DFT results

vdW-DF2 run on EtNH2 adsorbed on bare Cu(111), coverage 1.14 per nm², intact finished: shortest bond from adsorbate N to surface Cu = 2.23 Å